Computed values

r2SCAN meta-GGA predicts that pyrochlore Sm₂Ge₂O₇ has a density of 7.27 g/cm³.

r²SCAN+U predicts that Cu2PdO2 (P2/m) has a density of 5.22 g/cm³.

vdW-DF3-opt2 predicts that trigonal Ga₂InLi₂Ge₂P (P3m1) has a density of 4.65 g/cm³, an energy above competing phases of 45 meV/atom and a states at Fermi level of 0.01 per eV per atom.

r2SCAN meta-GGA gives monoclinic AgRb₃ (P2₁/m) a density of 2.29 g/cm³, an energy above competing phases of 43 meV/atom, a cohesive energy of 1.23 eV/atom and a states at Fermi level of 0.53 per eV per atom.

r2SCAN meta-GGA gives CuCo3O6 (C2/m) a density of 5.60 g/cm³, an energy above competing phases of 94 meV/atom, a cohesive energy of 4.59 eV/atom and a states at Fermi level of 0.22 per eV per atom.

r2SCAN meta-GGA gives tetragonal Ga₂ZnHf (P4/mmm) a density of 9.86 g/cm³, an energy above competing phases of -3 meV/atom, a cohesive energy of 3.82 eV/atom and a states at Fermi level of 0.25 per eV per atom.

r2SCAN meta-GGA gives trigonal Be₄HgTeSe₃ (P3m1) a density of 5.58 g/cm³, an energy above competing phases of 67 meV/atom, a cohesive energy of 3.50 eV/atom and a states at Fermi level of 0.07 per eV per atom.

r2SCAN meta-GGA predicts that hexagonal ReB (P6̄m2) has a density of 15.47 g/cm³, an energy above competing phases of 47 meV/atom, a cohesive energy of 7.18 eV/atom and a states at Fermi level of 0.26 per eV per atom.

r2SCAN meta-GGA gives trigonal Au₂PdV₂N (P3̄m1) a density of 12.56 g/cm³, a cohesive energy of 4.73 eV/atom and a states at Fermi level of 0.498 per eV per atom.

r²SCAN+rVV10 gives CsRbHfO3 (Pnma) a density of 6.15 g/cm³, an energy above competing phases of -2 meV/atom and a cohesive energy of 5.56 eV/atom.

r²SCAN+rVV10 gives 1T-RhTe₂ a density of 8.26 g/cm³, an energy above competing phases of 38 meV/atom, a cohesive energy of 4.05 eV/atom and a states at Fermi level of 0.53 per eV per atom. In the lab, it shows a density of 8.26 g/cm³ (X-ray density).

r2SCAN meta-GGA predicts that monoclinic SnGa₂MoTa₈ (C2/c) has a density of 14.28 g/cm³, an energy above competing phases of 89 meV/atom, a cohesive energy of 6.65 eV/atom and a states at Fermi level of 0.94 per eV per atom.